DFT results

1. MoTlOCl4 in C2, isolated sheet, 2-layer: HSE12s electron affinity 5.37 eV
2. NbMoS3Se in Pm, isolated sheet, 1L: rVV10 formation energy -0.86 eV/atom